Within MACE-MPA-0 (machine-learned potential), ordered CdS0.2Se0.2Te0.6 (space group #160) is found to have a softest optical mode frequency at q = 0 (negative if unstable) of 20.63 1/cm.
Within PET-OMat-S (machine-learned potential), ordered Al1.5Ga0.5SbBi (space group #42) is found to have a softest optical mode frequency at q = 0 (negative if unstable) of 51.16 1/cm.
Within GGA-PBEsol, ScAsO3 (space group R3m) is found to have a softest optical mode frequency at q = 0 (negative if unstable) of 165.2 1/cm, an orientationally averaged electronic relative permittivity εr,∞ of 4.105, a zero-frequency electronic refractive index (directional average) of 2.026 and a Δn (ne − no) of -0.140.
AgSnSb (space group #216) (ε_[001] = +0.75%, uniaxial) was studied in PBEsol+D3(BJ), where its softest optical mode frequency at q = 0 (negative if unstable) equals 81.53 1/cm.
Within GGA-PBEsol, lithium zinc arsenide (LiZnAs) (space group #186) is found to have a softest optical mode frequency at q = 0 (negative if unstable) of 85.51 1/cm.
V4Ni (space group #12) ((001)-plane biaxial strain: -3%) was studied in MEAM (force field), where its softest optical mode frequency at q = 0 (negative if unstable) equals 140.5 1/cm.
lithium stannate (Li2SnO3) (space group #65) (ε_[100] = -1.2%, uniaxial) was studied in PET-OMat-S (machine-learned potential), where its softest optical mode frequency at q = 0 (negative if unstable) equals 200.8 1/cm.
aluminum telluride (Al2Te3) (space group #9) (under 1.5 GPa) was studied in r2SCAN meta-GGA, where its softest optical mode frequency at q = 0 (negative if unstable) equals 46.14 1/cm, its orientationally averaged electronic relative permittivity εr,∞ equals 7.413 and its zero-frequency electronic refractive index (directional average) equals 2.723.
K2Te (space group Cmcm) was studied in PET-OMat-S (machine-learned potential), where its softest optical mode frequency at q = 0 (negative if unstable) equals -60.25 1/cm.
Within SevenNet-0 (machine-learned potential), BaSrCo3O5 (space group Amm2) (remark: doubtful: it relaxed to a cell whose proportions differ from the given one's by over 8%) is found to have a softest optical mode frequency at q = 0 (negative if unstable) of -69.18 1/cm.
BaMgBiF (space group #129) ((001)-plane biaxial strain: +2%) was studied in r2SCAN+D3(BJ), where its softest optical mode frequency at q = 0 (negative if unstable) equals 58.49 1/cm, its orientationally averaged electronic relative permittivity εr,∞ equals 7.252 and its zero-frequency electronic refractive index (directional average) equals 2.693.
Within r2SCAN meta-GGA, MgZn2In2Se6 (space group P1) (+1% biaxial strain in the (100) plane) is found to have a softest optical mode frequency at q = 0 (negative if unstable) of 46.88 1/cm.
ordered InAs0.4Sb0.6 (space group #44) was studied in GGA-PBEsol, where its softest optical mode frequency at q = 0 (negative if unstable) equals 34.33 1/cm.
Within GGA-PBEsol, ordered Hg0.5Zn0.5C2N2S2 (space group #82) is found to have a softest optical mode frequency at q = 0 (negative if unstable) of 31.79 1/cm, an orientationally averaged electronic relative permittivity εr,∞ of 3.442, a zero-frequency electronic refractive index (directional average) of 1.855 and a Δn (ne − no) of -0.163.
Within GGA-PBEsol, ordered Sc0.25In0.5Al0.25N (space group #166) (under 4 GPa) is found to have a softest optical mode frequency at q = 0 (negative if unstable) of 97.49 1/cm, an isotropic average of the lattice thermal conductivity tensor at room temperature of 8.722 W m-1 K-1, a lattice thermal conductivity perpendicular to the c axis at room temperature of 9.524 W m-1 K-1, a lattice contribution to the c-axis thermal conductivity at room temperature of 7.118 W m-1 K-1 and an orientation-averaged phonon thermal conductivity at room temperature for isotopically pure material of 8.729 W m-1 K-1.
ordered In0.4Al0.6N (space group #160) was studied in GGA-PBEsol, where its softest optical mode frequency at q = 0 (negative if unstable) equals 61.09 1/cm.
Within WC, ordered Mg0.5Hg0.5Se (space group #115) ((001)-plane biaxial strain: +3.6%) is found to have a softest optical mode frequency at q = 0 (negative if unstable) of 40.96 1/cm.
ZrV2N (space group #129) was studied in r2SCAN meta-GGA, where its softest optical mode frequency at q = 0 (negative if unstable) equals 89.89 1/cm.
ordered Ge0.9Si0.1 (space group #160) was studied in GGA-PBEsol, where its softest optical mode frequency at q = 0 (negative if unstable) equals 45.31 1/cm.
B5N4P (space group #82) was studied in PET-MAD-S 1.6+D3(BJ) (machine-learned potential), where its softest optical mode frequency at q = 0 (negative if unstable) equals 526.7 1/cm, its isotropic average of the lattice thermal conductivity tensor at room temperature equals 172.1 W m-1 K-1, its lattice thermal conductivity perpendicular to the c axis at room temperature equals 171.4 W m-1 K-1, its lattice contribution to the c-axis thermal conductivity at room temperature equals 173.5 W m-1 K-1 and its orientation-averaged phonon thermal conductivity at room temperature for isotopically pure material equals 195.4 W m-1 K-1.
Hf2InN (space group #194) ((11-20)-plane biaxial strain: +2%) was studied in GGA-PBEsol, where its softest optical mode frequency at q = 0 (negative if unstable) equals 46.79 1/cm.
Within BEEF-vdW, TiAuNiAl (space group F-43m) is found to have a softest optical mode frequency at q = 0 (negative if unstable) of 76.27 1/cm.
Within GGA-PBEsol, In4Au4BiSb3 (space group #215) is found to have a softest optical mode frequency at q = 0 (negative if unstable) of 35.33 1/cm.
Within SevenNet-0+D3(BJ) (machine-learned potential), BiSbS3 (space group #31) is found to have a softest optical mode frequency at q = 0 (negative if unstable) of 20.20 1/cm.